When holes in Nb2NiSe2S4 [C2/m] is calculated with HSE06 + SOC, the thermopower S with 1e+18 carriers/cm³ at room temperature is -5 uV/K.

When MnRhSbO$_6$ [C2/c, #15] is calculated with r2SCAN+U, the plasma energy is 1.21 eV, the RMS Fermi velocity is 1.38 ×10⁵ m/s, the ρλ is 51.0 ×10⁻¹⁶ Ω m², the minimum plasma energy ħω_p is 1.05 eV, the ħω_p (max) is 1.33 eV and the resistivity × MFP along the best axis is 46.7 ×10⁻¹⁶ Ω m².

When V$_4$NiRh$_4$ [I4/mmm, #139] is calculated with r2SCAN + SOC, the MAE per unit volume is 0.19 MJ/m³ and the magnetic anisotropy energy (MAE) is 0.035 meV per magnetic atom.

When V2(SO4)3 [C2/c] (at 300 K) is calculated with r2SCAN+U, the phonon thermal conductivity along the a axis is 2.5 W/(m·K), the κ$_L$ along b is 1.8 W/(m·K) and the phonon thermal conductivity parallel to c is 2.7 W/(m·K).

We ran r2SCAN + SOC on hole-type charge carriers in Zn$_2$Ge$_3$O$_8$ [P4$_3$32, #212] and found that its maximum power factor per unit relaxation time (PF/τ) at room temperature is 16 ×10¹⁰ W/(m K² s), its maximum power factor per unit relaxation time (PF/τ) at 600 K is 17 ×10¹⁰ W/(m K² s) and its maximum power factor per unit relaxation time (PF/τ) at 900 K is 16 ×10¹⁰ W/(m K² s).

When the 197Au Mössbauer spectrum of Ca8Rh2Au [Cm] is calculated with r2SCAN, the quadrupole splitting ΔE$_Q$ of Au is 1.19 mm/s, the main component V$_{zz}$ of the EFG tensor at Au is 10.5 ×10²¹ V/m² and the Au quadrupolar asymmetry parameter η$_Q$ is 0.69.

We ran r2SCAN on La$_2$SiO$_4$Te [Pbcm, #57] and found that its m$_{pol}$ (holes) is 2.5 m_0.

We ran r2SCAN+rVV10 on C$_2$H$_6$N$_4$O$_4$PRb [Fdd2, #43] and found that its root mean square displacement (RMSD) of P along the crystallographic a axis at 298 K is 0.110 angstrom, its rms displacement u$_{rms}$ of P along [010] at T = 298 K is 0.098 angstrom, its root mean square atomic displacement (P, ∥ c, 298 K) is 0.112 angstrom, its root mean square displacement (RMSD) of O along the crystallographic a axis at 298 K is 0.132 angstrom, its rms displacement u$_{rms}$ of O along [010] at T = 298 K is 0.121 angstrom and its root mean square atomic displacement (O, ∥ c, 298 K) is 0.144 angstrom.

We ran r2SCAN+rVV10 with HSE06 band edges on F-site S in C$_{32}$H$_{28}$F$_6$N$_8$O$_4$Zn [P-1, #2] (2i site at (0.5, 1.0, 0.66), in equilibrium with the host's decomposition products) and found that its defect formation energy at mid-gap is 1.15 eV.

We ran r2SCAN on Au$_6$InO$_8$Cl [Fm-3m, #225] and found that its main component V$_{zz}$ of the EFG tensor at Au is 14.4 ×10²¹ V/m², its Au quadrupolar asymmetry parameter η$_Q$ is 0.49, its size of the Au NMR quadrupolar coupling C$_Q$ is 190 MHz and its highest zero-field quadrupole resonance frequency of the Au nuclei is 98.6 MHz.

When TlCrHfSe$_4$ [P2/m, #10] is calculated with r2SCAN + SOC, the MAE per unit volume is 0.0011 MJ/m³ and the magnetic anisotropy energy (MAE) is 0.0013 meV per magnetic atom.

When recoil-free γ-ray resonance absorption by gold-197 in Ba$_4$SrAu$_2$O$_8$ [I4/mmm, #139] is calculated with r2SCAN, the quadrupole splitting ΔE$_Q$ of Au is 1.94 mm/s, the main component V$_{zz}$ of the EFG tensor at Au is 18.3 ×10²¹ V/m² and the Au quadrupolar asymmetry parameter η$_Q$ is 0.00.